First-principles data

## CsK2CeF6 [R3]
HSE06 results
computed minimum direct energy gap: 3.80 eV

## Hf₄NiZn [#124]
r2SCAN results
volume: 18.6 Å^3/atom

## Zr7S12 [P-1]
r2SCAN results
Drude plasma frequency: 1.85 eV
square root of the mean-square Fermi velocity: 2.89 ×10⁵ m/s
interconnect figure of merit ρλ: 43.7 ×10⁻¹⁶ Ω m²
lowest free-carrier plasma energy: 0.69 eV
ωp,max: 2.56 eV
resistivity–mean free path product along the best axis: 24.2 ×10⁻¹⁶ Ω m²

## C₁₆H₃₀Al₂N₂O₂ [#2]
r2SCAN + spin-orbit coupling results
spin splitting of the valence band: 0.00 meV
spin-splitting parameter α of the valence band: 0.00 eV Å
conduction-electron spin splitting: 0.00 meV
spin-splitting parameter α of the conduction band: 0.00 eV Å

## ScIrZn₄ [#216]
r2SCAN results
rigidity modulus: 92.4 GPa
elastic modulus (E): 229 GPa
Poisson's ratio (μ): 0.24
theoretical density: 9.72 g/cm³
bulk modulus of elasticity: 148 GPa
universal anisotropy index A^U: 0.01

## dinickel nitride [#123]
r2SCAN results
mean imaginary part of the interband dielectric function from 800 to 2500 nm: 23

## NaCeCu₂Cl₈ [#2]
r2SCAN+U results
computed bandgap: 0.33 eV

## La₂MgMnO₆ [#148]
r2SCAN+U results
electron effective mass: 2.10 mₑ

## Bi₃PtO₇ [#20]
r2SCAN results
first-neighbor distance r(Pt–O): 2.00 Å
first-neighbor distance r(Bi–O): 2.25 Å

## MgRuAs [#62]
r2SCAN results
L*: 73
CIELAB a*: 2
b* coordinate in CIELAB colour space: -4
C* (CIELAB color): 4

## Y₂Fe₁₇C₂ [#12]
r2SCAN results
Drude plasma frequency: 2.07 eV
square root of the mean-square Fermi velocity: 2.13 ×10⁵ m/s
interconnect figure of merit ρλ: 28.9 ×10⁻¹⁶ Ω m²
lowest free-carrier plasma energy: 1.90 eV
ωp,max: 2.22 eV
resistivity–mean free path product along the best axis: 27.2 ×10⁻¹⁶ Ω m²

## Ca₂MgAu₄Sn₃ [#115]
r2SCAN results
electric field gradient Vzz at Ca: 0.85 ×10²¹ V/m²
asymmetry parameter η of the Ca EFG tensor: 0.54
magnitude of the Ca quadrupole coupling constant: 0.841 MHz
highest pure quadrupole resonance frequency of calcium: 0.175 MHz
electric field gradient Vzz at Mg: 0.21 ×10²¹ V/m²
asymmetry parameter η of the Mg EFG tensor: 0.00

## Rh₂ZnAl [#225]
r2SCAN results
L*: 76
CIELAB a*: 1
b* coordinate in CIELAB colour space: -1
C* (CIELAB color): 1

## Ba₃InSn₈ [#156]
r2SCAN results
per-atom electron population of the occupied Sn(5s) states: 1.6
occupied Sn 5s band center relative to the Fermi level: -6.94 eV
per-atom electron population of the occupied Sn(5p) states: 2.8
occupied Sn 5p band center relative to the Fermi level: -2.75 eV

## manganese(III) sulfate [#14]
r2SCAN+U shifted to the HSE06 gap results
long-wavelength limit of the optical refractive index n∞: 1.85
high-frequency relative permittivity: 3.41
n at 589 nm: 1.94
Δn (long-wavelength limit): 0.129
birefringence Δn at 589 nm: 0.168
Abbe value: 8.2

## Sr2Mg3In4 [Cmce]
r2SCAN results
ε′(633 nm): -13
ε2 at 633 nm: 17

## Eu₅Rh₂ [#15]
r2SCAN results
rigidity modulus: 15.8 GPa
elastic modulus (E): 41.3 GPa
Poisson's ratio (μ): 0.30
theoretical density: 7.78 g/cm³
bulk modulus of elasticity: 34.8 GPa
universal anisotropy index A^U: 0.31

## Tl2AgScCl6 [R-3]
r2SCAN+rVV10 results
average partial charge on thallium by Bader partitioning: 0.79 e
average partial charge on silver by Bader partitioning: 0.66 e
average partial charge on scandium by Bader partitioning: 2.00 e
average partial charge on chlorine by Bader partitioning: -0.71 e

## Cs3CoBr5 [I4/mcm]
r2SCAN+U+rVV10 results
bulk modulus divided by modulus of rigidity: 1.72
longitudinal acoustic velocity: 2.47 km/s
transverse elastic wave velocity vt: 1.41 km/s
average sound velocity: 1.57 km/s
ΘD: 139 K
κph,min: 0.26 W m⁻¹ K⁻¹

## Sr₂YCu₄O₈ [#65]
r2SCAN results
avg. Bader vol. (Sr): 16.6 Å³
avg. Bader vol. (Y): 11.7 Å³
avg. Bader vol. (Cu): 10.8 Å³
avg. Bader vol. (O): 12.7 Å³

## Ba2NpO2(PO4)2 [C2/m]
r2SCAN results
magnetisation μ0M: 0.050 T

## CsAu₂SbSe₄ [#23]
HSE06 results
computed minimum direct energy gap: 1.60 eV
computed Eg (with SOC): 1.57 eV
computed SOC-corrected minimum direct gap: 1.57 eV

## Na₃UNp₂N₆ [#12]
r2SCAN results
U magnetic moment: 0.20 μB
Np magnetic moment: 2.26 μB

## Zr₂Pd₃Ga₄ [#64]
r2SCAN results
energy width ΔE of the hyperbolic window: 0.00 eV
mean imaginary part of the interband dielectric function from 800 to 2500 nm: 45

## Lu₂Co₃Si₅ [#15]
r2SCAN results
formation energy per atom: -0.70 eV per atom

## SrPdAuAl₂ [#129]
r2SCAN results
interband contribution to ε2 at 3 eV: 6.0
interband contribution to ε2 at 5 eV: 5.7

## Ca₂IrAl₃ [#194]
r2SCAN results
L*: 76
CIELAB a*: 3
b* coordinate in CIELAB colour space: -3
C* (CIELAB color): 5

## Li₈TaO₆ [#2]
r2SCAN shifted to the HSE06 gap results
computed absorption threshold measured from the band-gap energy: 0.27 eV
photon energy at which the direct absorption coefficient reaches 10 μm⁻¹: 2.75 eV
coefficient of direct absorption for 589 nm light: 4.0 per μm
maximum theoretical PV efficiency for a 0.5-micrometer-thick absorber (direct absorption only): 17.7 %

## CoGa2 [I4/mmm]
r2SCAN results
average partial charge on cobalt by Bader partitioning: -0.50 e
average partial charge on gallium by Bader partitioning: 0.25 e

## LaMn₃Sc₄O₁₂ [#204]
r2SCAN+U results
AFM–PM transition temperature TN: 35 K
magnetic ordering temperature in the mean-field approximation: 52 K
asymptotic Curie temperature: -47 K
width of the magnon spectrum: 7.1 meV
fastest spin-wave speed: 2.3 km/s

## La₃Rh₂In₃ [#12]
r2SCAN results
avg. Bader vol. (La): 24.4 Å³
avg. Bader vol. (Rh): 23.3 Å³
avg. Bader vol. (In): 29.8 Å³

## Ca₂AsN₃ [#64]
r2SCAN results
first-neighbor distance r(As–N): 1.77 Å
first-neighbor distance r(Ca–N): 2.38 Å